## CuCrO2 (Pnma)
r²SCAN+U results
density: 5.93 g/cm³
energy relative to competing phases: 176 meV/atom

## tetragonal LiZnP (lithium zinc phosphide) (P4/nmm)
HSE06 results
calculated direct gap Eg^dir: 2.06 eV

## orthorhombic ZnGa2SnP4 (Pmm2)
HSE06 results
calculated direct gap Eg^dir: 1.60 eV
density: 4.30 g/cm³

## monoclinic Si2OI2 (C2/m)
r²SCAN+D4 results
conduction-band effective mass: 0.35 m0